Relaxed structures from a DFT study of Ru(acac)3 adsorbed on Si0.5Ge0.5(100)-(2×1), with one H on each dimer atom

They can include metastable forms and reference structures, such as a clean host or a free molecule. Learned potentials proposed many of the starting structures, and made any amorphous part.

A slab (C15Ge56H69O6RuSi56, net moment 1 μB), relaxed in r2SCAN+rVV10 with the first 64 atoms held:
203
Lattice="15.6507 0 0 0 15.6507 0 0 0 35" pbc="T T F"
H 3.106 1.932 5.044
H 12.511 1.949 5.015
H 0.802 1.977 5.049
H 4.72 1.985 5.044
H 7.021 1.953 5.046
H 8.6 1.961 5.017
H 10.97 1.971 5.021
H 14.876 1.952 5.017
H 0.786 5.855 5
H 3.148 5.877 5.029
H 4.722 5.863 5.037
H 7.016 5.871 5.036
H 8.607 5.855 5.006
H 10.966 5.875 5.018
H 12.543 5.861 5.042
H 14.841 5.87 5.036
H 0.775 9.786 5.017
H 3.144 9.796 5.021
H 4.685 9.774 5.015
H 7.051 9.777 5.017
H 8.627 9.803 5.049
H 10.931 9.757 5.044
H 12.545 9.81 5.044
H 14.847 9.778 5.046
H 0.782 13.68 5.006
H 3.14 13.701 5.018
H 4.718 13.687 5.042
H 7.015 13.696 5.036
H 8.612 13.68 5
H 10.973 13.703 5.029
H 12.547 13.688 5.037
H 14.841 13.697 5.036
Si 1.956 1.956 5.959
Si 5.869 1.956 5.959
Ge 9.782 1.956 5.959
Ge 13.694 1.956 5.959
Ge 1.956 5.869 5.959
Si 5.869 5.869 5.959
Ge 9.782 5.869 5.959
Si 13.694 5.869 5.959
Ge 1.956 9.782 5.959
Ge 5.869 9.782 5.959
Si 9.782 9.782 5.959
Si 13.694 9.782 5.959
Ge 1.956 13.694 5.959
Si 5.869 13.694 5.959
Ge 9.782 13.694 5.959
Si 13.694 13.694 5.959
Ge 1.956 0 7.343
Si 5.869 0 7.343
Si 9.782 0 7.343
Si 13.694 0 7.343
Si 1.956 3.913 7.343
Ge 5.869 3.913 7.343
Ge 9.782 3.913 7.343
Ge 13.694 3.913 7.343
Si 1.956 7.825 7.343
Si 5.869 7.825 7.343
Ge 9.782 7.825 7.343
Si 13.694 7.825 7.343
Ge 1.956 11.738 7.343
Ge 5.869 11.738 7.343
Si 9.782 11.738 7.343
Ge 13.694 11.738 7.343
Ge 0.024 3.919 8.741
Si 11.742 3.938 8.713
Si 3.893 3.964 8.706
Ge -0.001 7.825 8.72
Si 3.915 7.77 8.678
Si 11.766 7.792 8.684
Ge 7.848 11.742 8.745
Si 3.917 11.762 8.719
Si 11.718 11.792 8.699
Si 3.941 15.617 8.691
Ge 7.824 15.649 8.724
Si 11.74 15.593 8.674
Ge 7.819 3.955 8.789
Ge 7.793 7.793 8.763
Ge 15.645 11.781 8.786
Ge 15.62 15.617 8.761
Ge 11.763 1.934 9.984
Ge 3.94 1.955 9.989
Ge 3.94 9.759 9.995
Ge 11.765 9.782 9.973
Si 7.802 1.958 10.063
Si 15.63 1.953 10.056
Si 3.941 5.875 10.139
Si 7.795 9.777 10.065
Si 15.628 9.786 10.056
Si 11.766 13.701 10.133
Si 7.788 5.882 10.233
Ge 11.759 5.872 10.165
Ge 15.639 5.876 10.221
Ge 3.935 13.697 10.178
Ge 7.809 13.699 10.228
Si 15.618 13.707 10.232
Ge 9.781 9.757 11.346
Si 13.697 9.761 11.348
Ge 1.95 1.931 11.364
Si 5.876 1.933 11.367
Ge 9.776 1.953 11.361
Si 13.701 1.965 11.358
Ge 1.945 9.781 11.361
Si 5.872 9.788 11.384
Ge 2.01 5.877 11.615
Si 5.843 5.904 11.592
Ge 9.762 5.905 11.628
Si 13.686 5.868 11.639
Ge 1.933 13.726 11.642
Ge 9.839 13.695 11.611
Si 13.669 13.723 11.58
Si 5.861 13.685 11.66
Si 13.71 0.122 12.824
Si 13.679 3.8 12.839
Si 13.692 7.935 12.836
Ge 13.664 11.637 12.843
Si 1.939 0.124 12.913
Si 5.872 0.104 12.86
Ge 9.785 0.106 12.941
Ge 1.976 3.799 12.926
Ge 5.842 3.818 12.858
Ge 9.812 3.815 12.927
Ge 1.954 7.938 12.941
Si 5.876 7.944 12.858
Si 9.771 7.952 12.891
Ge 1.984 11.633 12.938
Si 5.85 11.62 12.876
Ge 9.802 11.616 12.915
Ge 3.921 0.724 14.128
Si 7.782 0.707 14.109
Si 15.626 0.699 14.075
Ge 11.807 0.764 14.146
Si 3.929 3.168 14.139
Si 11.797 3.208 14.112
Ge 15.599 3.152 14.125
Si 7.822 8.524 14.065
Ge 11.747 8.545 14.114
Si 15.59 8.523 14.101
Si 3.959 11.027 14.146
Ge 7.792 10.966 14.132
Si 11.753 10.988 14.128
Ge 7.808 3.151 14.152
Ge 3.96 8.586 14.175
Ge 15.619 10.975 14.151
H 7.756 0.201 15.512
H 15.579 0.164 15.469
H 3.967 3.689 15.538
H 11.838 3.751 15.502
H 7.861 8.01 15.461
H 11.782 7.978 15.543
H 15.53 7.972 15.488
H 11.794 11.511 15.525
H 3.958 11.564 15.535
H 3.94 0.169 15.562
H 11.864 0.22 15.583
H 7.774 3.66 15.603
H 15.557 3.676 15.571
H 3.962 8.039 15.605
H 7.809 11.44 15.586
H 15.547 11.517 15.588
H 5.769 13.213 15.689
H 5.979 6.505 15.847
H 1.573 9.637 16.635
C 6.157 13.572 16.645
H 7.246 13.591 16.561
H 5.801 14.585 16.821
H 7.021 5.539 16.919
C 6.209 6.262 16.885
H 5.309 5.807 17.311
O 5.696 8.474 17.48
O 6.046 11.412 17.562
C 6.525 7.508 17.657
C 1.394 9.733 17.709
C 5.761 12.635 17.749
H 1.105 10.771 17.888
H 0.578 9.073 17.994
O 3.644 10.188 18.109
C 2.668 9.433 18.44
H 8.293 6.686 18.474
C 7.642 7.549 18.486
Ru 5.48 9.932 18.829
C 5.171 13.174 18.906
H 4.989 14.24 18.906
C 8.048 8.644 19.272
C 2.705 8.402 19.385
H 1.779 7.868 19.548
H 10.031 9.375 19.488
O 7.378 9.707 19.452
H 9.874 7.648 19.857
C 9.389 8.618 19.944
O 4.977 8.489 20.112
C 4.902 12.49 20.087
C 3.799 8.001 20.163
O 5.074 11.236 20.284
H 4.363 6.118 20.984
H 9.275 8.882 20.995
H 4.239 14.29 21.082
H 2.629 6.479 21.159
C 3.63 6.904 21.174
C 4.392 13.233 21.286
H 3.453 12.784 21.614
H 5.103 13.122 22.108
H 3.837 7.299 22.171
